Calculated properties

Compound  Case  Functional  Remark  Result
bond-breaking step that turns adsorbed SiCl2I2 into adsorbed SiClI2 plus chlorine adatom on Si/Ti-terminated Ti5Si3(0001)  -  optB88-vdW//rev-vdW-DF2  the same calculation in rev-vdW-DF2 missed its lab check; the program warned about an electronic state; it probably has a faster way to split; only an estimate, as no saddle converged; a reactant or product has no intact minimum  energy of the transition state relative to the gas-phase reactant -2.98 eV
reaction Ni(CH2CHCH2)(Cp)* → Ni(CH2CHCH2)* + (Cp)* on Ni/Si-terminated NiSi(111) precovered with 4.3 I per nm²  A = 1.16 nm²  r2SCAN+rVV10//rev-vdW-DF2  the same calculation in rev-vdW-DF2 missed its lab check on clean surfaces' barriers; the layer rearranges into a higher form than its reference, and a lower one may exist; any barrier to entering the layer is left out; DFT didn't follow the whole path  energy of the transition state relative to the gas-phase reactant -0.23 eV
reaction Ir(MeCp)(cod)* → Ir(MeCp)* + cod* on Ir(211) precovered with 1.1 (MeCp) per nm²  1.82 nm² cell, cod: 1,5-cyclooctadiene  optB88-vdW//rev-vdW-DF2  the same calculation in rev-vdW-DF2 missed its lab check on clean surfaces' barriers; DFT didn't follow the whole path  energy of the transition state relative to the gas-phase reactant -2.70 eV
reaction Rh(acac)(cod)* → Rh(cyclo[CH2CH2CHCHCH2CHCHCH])(acac)* + H* on Rh(111) precovered with 23.5 B per nm²  1.57 nm² cell, acac: acetylacetonate, cod: 1,5-cyclooctadiene  r2SCAN+rVV10//rev-vdW-DF2  the same calculation in rev-vdW-DF2 missed its lab check on clean surfaces' barriers; the layer has a lower arrangement that the search missed; the surface itself rearranges; the search may have missed a lower arrangement of the layer; the slab's lower magnetic state isn't used  energy of the transition state relative to the gas-phase reactant -0.84 eV
the reaction H2O2* → OOH* + H* on Mo(110) precovered with 2.3 acac per nm²  1.75 nm² cell, acac: acetylacetonate  r2SCAN+rVV10//rev-vdW-DF2  the same calculation in rev-vdW-DF2 missed its lab check on clean surfaces' barriers; the layer has a lower arrangement that the search missed; only an estimate, as no saddle converged; a reactant or product has no intact minimum  energy of the transition state relative to the gas-phase reactant -0.42 eV
bond-breaking step HCHO* → CH2* + oxygen adatom on ruthenium (0001) with a preadsorbed CO density of 9.8 nm⁻²  A = 1.02 nm²  rev-vdW-DF2  this method missed its lab check on clean surfaces' barriers; any barrier to entering the layer is left out  energy of the transition state relative to the gas-phase reactant -0.10 eV
reaction SiH3Cl* → SiH3* + Cl* on Si-terminated CoSi2(111) precovered with 2.7 Me-amd per nm²  1.49 nm² cell, Me-amd: N,N'-dimethylacetamidinate  rev-vdW-DF2  this method missed its lab check on clean surfaces' barriers; the layer has a lower arrangement that the search missed; any barrier to entering the layer is left out; the saddle is mainly another motion than the bond's breaking  energy of the transition state relative to the gas-phase reactant 0.23 eV
SiH2I2* dissociation into SiHI2* and H* on the Si-terminated (112) surface of tetragonal WSi2 with 6.4 preadsorbed Br atoms per nm²  A = 1.24 nm²  RPBE//rev-vdW-DF2  the layer has a lower arrangement that the search missed; the surface itself rearranges; the layer rearranges into a higher form than its reference, and a lower one may exist  energy of the transition state relative to the gas-phase reactant 3.13 eV
the reaction AlH2(Cp)* → AlH(Cp)* + H* on Al/Ru-terminated RuAl(110)  -  r2SCAN+rVV10//rev-vdW-DF2  the same calculation in rev-vdW-DF2 missed its lab check; the slab's lower magnetic state isn't used; the top lies below the separated reactants or products  energy of the transition state relative to the gas-phase reactant -4.74 eV
the reaction SiH3Cl* → SiH3* + Cl* on Si-terminated NbSi2(10-12) precovered with 5.2 I per nm²  1.53 nm² cell  RPBE//rev-vdW-DF2  the saddle has no imaginary mode on a rigid slab; the surface itself rearranges; the layer rearranges into a higher form than its reference, and a lower one may exist  energy of the transition state relative to the gas-phase reactant 0.90 eV
reaction Al(CH3)3* → Al(CH3)2* + CH3* on Al-terminated θ-CuAl2(001) precovered with 3.8 (Cp) per nm²  A = 1.83 nm²  r2SCAN+rVV10//rev-vdW-DF2  the same calculation in rev-vdW-DF2 missed its lab check on clean surfaces' barriers; the barrier may be far too high, as the path may not begin at the reactant's lowest pose; the surface itself rearranges; the layer rearranges into a higher form than its reference, and a lower one may exist; the search may have missed a lower arrangement of the layer  energy of the transition state relative to the gas-phase reactant 0.62 eV
the reaction TaF5* → TaF4* + F* on Si-terminated TaSi2(10-12) precovered with 15.7 Si per nm²  1.53 nm² cell  rev-vdW-DF2  this method missed its lab check on clean surfaces' barriers; the layer has a lower arrangement that the search missed; the surface itself rearranges; the layer is metastable  energy of the transition state relative to the gas-phase reactant -0.86 eV; energy of the transition state less that on the clean surface, both relative to the gas -0.55 eV
reaction Ni(dmap)2* → Ni(CH3N(CH3)CH2C(CH3)O)(dmap)* + H* on Al/Ni-terminated NiAl(110) precovered with 1.8 CH3CH(CH2)CH3 per nm²  1.64 nm² cell, dmap: 1-dimethylamino-2-propoxide  rev-vdW-DF2  this method missed its lab check on clean surfaces' barriers; the barrier may be far too high, as the path may not begin at the reactant's lowest pose; any barrier to entering the layer is left out  energy of the transition state relative to the gas-phase reactant -0.64 eV
reaction AlH2(Cp)* → AlH(Cp)* + H* on Al-terminated Ni2Al3(10-11)  -  r2SCAN+rVV10//rev-vdW-DF2  the same calculation in rev-vdW-DF2 missed its lab check  energy of the transition state relative to the gas-phase reactant -1.94 eV
splitting of surface-bound Si3H8 into surface-bound SiH3SiH2SiH2 and one hydrogen adatom on the Si termination of C54-TiSi2(111) precovered with CH3 at an areal density of 10.3 nm⁻²  A = 1.36 nm²  r2SCAN+rVV10//rev-vdW-DF2  the same calculation in rev-vdW-DF2 missed its lab check on clean surfaces' barriers; the layer has a lower arrangement that the search missed; the surface itself rearranges; the layer rearranges into a lower form than its reference; may include a further rebuilding of the surface; the barrier may be too low, as DFT didn't follow the whole path  energy of the transition state relative to the gas-phase reactant 1.34 eV
reaction ScCp3* → ScCp2* + (Cp)* on Sc/Si-terminated ScSi(010) (axes c < a < b)  -  RPBE//rev-vdW-DF2  only an estimate, as no saddle converged; the top lies below the separated reactants or products  energy of the transition state relative to the gas-phase reactant -0.17 eV
decomposition of surface-bound IrCl(CO)3 to surface-bound Ir(CO)3 and Cl on Si-terminated IrSi(011) (b < a < c) bearing an H precoverage of 10.2 per nm²  A = 1.57 nm²  optB88-vdW//rev-vdW-DF2  the same calculation in rev-vdW-DF2 missed its lab check on clean surfaces' barriers; the layer rearranges into a higher form than its reference, and a lower one may exist; any barrier to entering the layer is left out  energy of the transition state relative to the gas-phase reactant -1.30 eV
the reaction CoH(PF3)4* → Co(PF3)4* + H* on Co/Si-terminated CoSi(100) precovered with 6.4 Cl per nm²  1.56 nm² cell  RPBE//rev-vdW-DF2  -  energy of the transition state relative to the gas-phase reactant 2.52 eV
RhCl(CO)2* → Rh(CO)2* + Cl* elementary reaction on Si-terminated MnP-type RhSi ((011) facet, axes b < a < c) with an Rh precoverage of 20.2 per nm²  A = 1.58 nm²  RPBE//rev-vdW-DF2  the surface itself rearranges  energy of the transition state relative to the gas-phase reactant -2.96 eV